{"formula": "GeHfV", "sg": "P4/nmm, No. 129", "xc": "r2SCAN", "cell volume per atom [Å^3/atom]": 16.5}
{"formula": "Bi2SrZn2", "sg": "Fmmm, No. 69", "xc": "r2SCAN+rVV10", "cell volume per atom [Å^3/atom]": 26.8}
{"formula": "AgCl6K2V", "sg": "I4/m, No. 87", "xc": "r2SCAN+U+rVV10", "cell volume per atom [Å^3/atom]": 24.6}
{"formula": "Heusler CrRu2Sn", "xc": "r2SCAN", "cell volume per atom [Å^3/atom]": 14.8}
{"formula": "BiMgTaO5", "sg": "P21/c", "xc": "r2SCAN", "cell volume per atom [Å^3/atom]": 15.1}
{"formula": "AgCaGa", "sg": "Imm2, No. 44", "xc": "r2SCAN", "cell volume per atom [Å^3/atom]": 21.8}
{"formula": "IrNiSc2", "sg": "Fm-3m, No. 225", "xc": "r2SCAN", "cell volume per atom [Å^3/atom]": 16.2}
{"formula": "CoNi2", "sg": "C2/m, No. 12", "xc": "r2SCAN", "cell volume per atom [Å^3/atom]": 10.6}